crystal	space group	system	method	remark	result	observed
OsAl	-	(110)-oriented slab, approximately 11 Å thick, with Ru on the outermost Os sites	GGA-PBEsol	-	electronic density of states near the Fermi level (within about 0.2 eV) 0.887 states/eV per atom	-
monoclinic In2AlAs2Sb	Cm	-	HSE	-	calculated width of the largest electronic gap close to E_F 0.740 eV; calculated energy gap between occupied and unoccupied states 0.740 eV	-
Pd2Ni	C2/m	(001) surface, 11.6 Å film	GGA-PBEsol	-	magnetic moment 0.5 μB/atom	-
monoclinic In2GaP2Sb	Cm	-	SCAN+rVV10	doubtful: it includes the strain energy of another functional's geometry	E_f -0.2 eV per atom	-
monoclinic copper sulfate	P21/m	two-dimensional crystal, 2-layer-thick film	r²SCAN+D3(BJ)	not the ground state	largest on-site spin moment 0.670 Bohr magnetons	-
orthorhombic Cr2Se2ClI	Pmm2	two-dimensional crystal, 2-layer-thick film	MS-B86bl	doubtful	ionization energy 6.1 eV	-
cubic MgScZnIn	F-43m	-	DFT-LDA	doubtful: it includes the strain energy of another functional's geometry	E_f -0.3 eV per atom	-
triclinic BiSbSTe2	P1	point defect V_{Sb}× (6-fold site), 30-site supercell	HSEsol	doubtful	M_tot per cell 1 Bohr magnetons	-
Hg4ZnSe2Te3	Imm2	(100) surface, 6.6 Å film	r²SCAN	-	average nearest-neighbor distance 2.661 Å; vertical distance between the film's topmost and bottommost nuclei 5.063 Å; minimum atomic pair distance r_min 2.407 Å	-
tetragonal Zr3Se	I-4	-	HSE	doubtful: it includes the strain energy of another functional's geometry	E_f -0.8 eV per atom	-
trigonal RuNiCu8Al2	P3m1	point defect Pt_{Ni}, 1 in every 4 substituted	HISS	-	electronic density of states near the Fermi level (within about 0.4 eV) 0.294 states/eV per atom	-
tetragonal nickel aluminate	I41/amd	point defect Hf_{Al}, 1 in every 8 substituted	r²SCAN	doubtful: the cell isn't fully relaxed	substitution energy E_sub -1.9 eV	-
4H-silver	P63/mmc	point defect Sb_{Ag} (site 1 of 2), 1 in every 36 substituted	GGA-PBEsol	doubtful	substitution energy E_sub -0.1 eV	-
trigonal IrNi2Sb6	P-31m	(11-20) face, 13.3 Å slab	vdW-DF-cx	doubtful: it includes the strain energy of another functional's geometry	E_surf 1.3 J/m²	-
tetragonal MgIr8	I4/mmm	-	r²SCAN	-	electronic density of states near the Fermi level (within about 0.2 eV) 0.935 states/eV per atom	-
monoclinic Ge4Si27As	Cm	-	DFT-LDA	-	calculated energy gap between occupied and unoccupied states 0.000 eV	-
tetragonal PdCuZnAl	P4mm	-	MACE-MPA-0 (machine-learned potential)	-	E_f -0.5 eV per atom	-
rhombohedral In7AlP6As2	R3m	point defect V_{In}× (site 6 of 7), 48-site supercell	GGA-PBEsol	doubtful: the moment doesn't fit the electron count, so bands are partly filled on this k-mesh	M_tot per cell 0.538 Bohr magnetons; largest on-site spin moment 0.067 Bohr magnetons	-
tetragonal beryllium telluride	P42/mnm	point defect Bi_{Te}, 1 in every 16 substituted	SCAN	doubtful: it includes the strain energy of another functional's geometry	substitution energy E_sub 2.4 eV	-
trigonal Mn2SnF6	P-31m	(11-20) face, 8.3 Å slab	GGA-PBEsol	-	ionization energy 4.8 eV	-
orthorhombic CsMg3CdAs3	Pmm2	-	GGA-PBEsol	-	calculated width of the largest electronic gap close to E_F 1.019 eV; calculated energy gap between occupied and unoccupied states 1.019 eV	-
triclinic Au4C6Se5S	P1	-	PBEsol+D3(BJ)	doubtful: it includes the strain energy of another functional's geometry	formation energy referenced to the P-1 phases of Au2C3S3 and Au2C3Se3 3.133 meV per atom	-
rhombohedral InGaP2	R-3m	(11-20) face, 8.0 Å slab	r²SCAN	-	calculated band gap 1.1 eV	bulk InGaP2 (phase not stated): band gap = 1.8 eV
trigonal Ta3Si5C8	P3m1	-	r²SCAN-L	-	electronic density of states near the Fermi level (within about 0.4 eV) 0.294 states/eV per atom	-
tetragonal Nb3Pd2	I4/mmm	point defect V_{Pd}×, 25-site supercell	HSE	-	electronic density of states near the Fermi level (within about 0.4 eV) 0.644 states/eV per atom	-
CrMnIrSi	-	(110)-oriented slab, approximately 8 Å thick, with Ti on the outermost Cr sites	SOGGA	doubtful	vacuum work function 4.4 eV	-
orthorhombic Fe3Ir	Pmmn	-	GGA-PBEsol	doubtful; without LO-TO splitting	ω_max(Γ) 324 cm^-1	-
monoclinic Hf2PtGa2	C2/m	(001) face, 8.6 Å slab	SevenNet-l3i5 (machine-learned potential)	-	E_surf 1.3 J/m²	-
Pb4S3Se	Pmmn	(100) surface, 8.4 Å film	PET-OMAD-S (machine-learned potential)	-	E_surf 0.3 J/m²	-
Sr2SnSe4	Ama2	Cl substituting for Se (4-fold site), 1 in 16	HSE	-	calculated width of the largest electronic gap close to E_F 1.685 eV; calculated energy gap between occupied and unoccupied states 0.000 eV	-
cubic Sc3GaN	Pm-3m	point defect N_{Ga}×, vs. pure elements, 35 atoms/cell	PET-OMAD-S (machine-learned potential)	-	E_form 1.2 eV	-
tetragonal Zr2Ir6B	P4/mmm	point defect Sc_{Zr}, 1 in every 8 substituted	r²SCAN	-	substitution energy E_sub 0.1 eV	-